Simulation summary

r²SCAN predicts that the (-111) surface plane of FeGe$_{16}$Si$_6$O$_{44}$(PO$_4$) (P1) (remark: may be polar) has a specific surface energy of 1.20 J/m^2.
r²SCAN, with faces that a learned potential relaxed and DFT didn't gives KBa$_3$Hf$_2$TaO$_{10}$ (P4/mmm) a 5 nm particle formation energy from slabs optimized with a machine learning potential rather than DFT of -3.238 eV atom⁻¹.
r²SCAN gives Mg$_2$Hf$_2$C (P-3m1) an elastic shear modulus of 55 GPa and a Young's modulus (Y) of 135 GPa.
r²SCAN gives GdZr6MoO16 (I422) an average volume per atom of 11.3 Å³/atom.
r²SCAN gives NdBN$_3$H$_3$ (P6$_3$/m) an average volume per atom of 10.8 Å³/atom.
the study of adsorption in BEEF-vdW (on RPBE's structures) gives the (0001) surface plane of D019 Ni$_3$Sn (slab: large) a BEEF-vdW error estimate for E$_{ads}$(H) of 0.09 eV, a BEEF-vdW error estimate for E$_{ads}$(S) of 0.18 eV and a BEEF-vdW ensemble uncertainty in the adsorption energy difference between H and S of 0.12 eV.
r²SCAN predicts that Zr$_2$ZnC (P6$_3$/mmc) has a ΔH$_f$ of -0.58 eV atom⁻¹.
r²SCAN+rVV10 predicts that tetragonal Zn2AsBr (I-42d) has a net magnetization of 0.00 μB per atom.
r²SCAN predicts that Ni$_6$Ga$_2$O$_7$ (Fm-3m) has a ΔH$_f$ of -0.95 eV atom⁻¹.
r²SCAN predicts that the (110) surface plane of MgGa$_2$SiN$_4$ (Pmn2$_1$) has a specific surface energy of 1.80 J/m^2.
G₀W₀@r²SCAN gives Li$_2$BeO$_2$ (Ibam) a min. E$_g$^dir (G0W0, r2SCAN start) of 9.14 eV and an energy of the minimum direct gap above E$_g$ in r²SCAN-based G₀W₀ of 0.00 eV.
LDA gives the (001) surface of ZrAu (P4/nmm) a specific surface energy of 1.72 J/m^2.